Within LAK on r²SCAN geometries, a Ga atom (neighbours O at 1.78, 1.85 and 1.89 Å; nearest metal Ga at 3.00 Å; 1.9 Å from the defect) with the most spin in its sphere at an O vacancy (charge +1; the missing O was bonded to 1 In, 1 Ga and 2 Zn; nearest metals Ga at 1.9 Å, Zn at 2.2 Å, Zn at 2.3 Å, In at 2.5 Å and Zn at 3.3 Å) in amorphous InGaZnO4 (a-InGaZnO4) (remark: a learned potential made the glass; it may ionize in a larger cell; this form is never the stable one in HSE06) is found to have a s-projected atomic spin population (PAW sphere) of 0.087 electrons, a l = 1 projected spin population in the atom's PAW augmentation sphere of 0.091 electrons and a d component of the site-projected spin magnetisation (PAW sphere) of 0.007 electrons.